Computed values

compound, space group, experimental value, method, computed bandgap energy [eV]
Mn2VS4, P-1, -, r2SCAN, 0.23
Ca1 Ir1 O4, Pbcn, -, HSE06, 2.02
Cr1 Ge1 Te3, R-3, "band gap = 0.6 eV (indirect, approximate)", HSE06, 0.83
Cr1 Mn2 S6 Sb1, Cm, -, r2SCAN+U+rVV10, 0.00
Al1 B4 C4 Li1, P2₁/c, -, HSE06, 2.11
Mg5Be7As8, P-42m, -, r2SCAN+rVV10, 1.34
La2 N3 Sc1, Pmmn, -, r2SCAN, 0.73
Ba3 Cs23 F48 Gd1 Ni4, P1, -, r2SCAN+U, 1.24
Al4 Bi1 Sc1, I4/mmm, -, r2SCAN+rVV10, 0.00
K1 S1 Sb1 Se1, P2₁/m, -, HSE06, 0.60
Ge9 Ta1, Cmcm, -, r2SCAN, 0.00
Al1 Mg2 Na1 S4, I-4, -, HSE06, 4.18
S3 Sn1 Tl4, P2₁/c, -, r2SCAN+rVV10, 1.15
Al1 Mn1 Ta1, Imma, -, r2SCAN, 0.00
Cu1 Ni2 Pd3, C2/m, -, r2SCAN, 0.00
Sr3Co2O5Br2, Cmce, -, r2SCAN+U+rVV10, 1.76
Bi1 O4 Pb2 Tl1, Pmn2₁, -, HSE06, 2.84
Lu2 Mg1 O6 Sn1, P2₁/c, -, PBE0, 6.51
Ca3Fe4Sn12Sb, Ama2, -, r2SCAN, 0.00
Gd1 O4 Ru1, Pca2₁, -, HSE06, 1.97
Hg1 P1 Rb2, R-3m, -, HSE06, 0.00
N3 O2 Ta1 Ti2, Cmcm, -, r2SCANh, 2.09
N2 Ti1 Y1, P1, -, r2SCAN, 0.00
Mn3 O8 Zn2, P4₃32, -, r2SCAN+U, 1.76
Bi3 Pd2 Sr1 Y1, Cmcm, -, r2SCAN, 0.00
Br4 Cd1 Na2 Zn1, I-42m, -, HSE06, 2.73
Al1 In1 Se2, I4/mcm, -, HSE06, 0.12
Ag3 O4 V1, P-42₁c, -, r2SCAN, 1.57
Cu3 O5 Si1, Cmmm, -, r2SCAN, 0.78
Cu1 Fe1 O5 Rh2, Cmcm, -, r2SCAN+U, 0.00
Fe1 Ge2 Mn1, Cmmm, -, r2SCAN, 0.00
Cu2 Mo1 Te5, P-6m2, -, r2SCAN+rVV10, 0.00